Cu3La3Ni [No. 12], (001)-oriented surface, 14.5 Å film; r²SCAN; surface energy γ 1.0 J/m²
AgCs5O2Te [No. 123]; GGA-PBEsol; electron effective mass 0.48 m_0
IrMgRuTa [No. 216]; LDA (remark: doubtful: it includes the strain energy of another functional's geometry); formation energy -0.5 eV/atom
CdMgSe4Zn2 [No. 8], selenium-site phosphorus (P_{Se}) (next to 1 Cd, 1 Mg and 2 Zn), 1 in 16; HSE (remark: doubtful: it includes the strain energy of another functional's geometry); substitution energy E_sub 2.9 eV